Calculations on Zn at the fcc Cu Σ7 (111) twist GB (0.86 solute atoms/nm²) with PBEsol (remark: the same calculation in r2SCAN missed its lab check) yield a ΔE_seg of the lowest-energy segregation site vs. the most stable bulk Cu site (negative = favourable) of -0.07 eV.

Calculations on S diffusion along the coincidence interface of Cu(111) with bcc Ta(110) (coincidence lattice with 14:10 surface cells, θ = 10.2°, ε(Ta) = 3.1%, -2.7%) with RPBE (remark: the same calculation in r2SCAN missed its lab check; an idealized interface) yield an E_segr vs the solute in its ground-state site in bulk Cu (<0 = bound) of -1.82 eV.